DFT results

| Compound | Symmetry | System | Method | Remark | Harmonic average of the effective mass of holes over crystal directions [m_e] |
|---|---|---|---|---|---|
| rhombohedral Li$_7$SbO$_6$ | R3 | [1-100]–[11-20] shear strain: +1.2% | GGA-PBEsol | doubtful | 4.481 |
| monoclinic ordered In$_{0.125}$Ga$_{0.375}$Al$_{0.5}$N | Cm | - | GGA-PBEsol | - | 0.771 |